First-principles data

Formula  Symmetry  System  Method  Remark  Smallest-magnitude principal value of the ²⁷Al hyperfine tensor [MHz]  Intermediate-magnitude principal value of the ²⁷Al hyperfine tensor [MHz]  Principal ²⁷Al hyperfine coupling of largest magnitude [MHz]
aluminum nitride  -  tin substitutional on aluminum (Sn_{Al}), charge 0, spin 1/2, about Cs symmetry, nucleus: Al with 4 N at 1.89 to 1.90 Å, 5.24 Å from the atom with the most spin, mean of 2 alike  HSE06 hybrid DFT  this charge is never the stable one; the isotropic part lacks core polarization  10.1  10.3  11.6
α-aluminium oxide  R-3c  silicon substitutional on aluminum complexed with a hafnium substitutional on aluminum (Si_{Al}–Hf_{Al}), charge -1, spin 1/2, about C3 symmetry, nucleus: Al with 6 O at 1.85 to 1.98 Å, 4.69 Å from the atom with the most spin, mean of 3 alike  HSE06 hybrid DFT  this charge is never the stable one; the isotropic part lacks core polarization  7.34  7.47  8.80